First-principles data

Cs2PoBr6 (Fm-3m)
functional: DFT (r2SCAN)
length of lattice vector a: 11.16 Å
observed: a = 10.99 Å (face-centered cubic)

LaIr2Ga2 (I4/mmm), Sn on the Ga site (Sn_Ga), 1 in 10
functional: r²SCAN+SOC
DOS near EF (about ±0.4 eV): 0.439 states/eV per atom

Hf2MoPd (Fm-3m), (110) surface, 4.6 Å film
functional: DFT (r2SCAN)
remark: doubtful
DOS near EF (about ±0.2 eV): 0.651 states/eV per atom

BaMg2Sb2 (I4/mmm), Al on the Mg site (Al_Mg), 1 in 18
functional: SOGGA
calculated energy separation between the highest filled and lowest empty states: 0.000 eV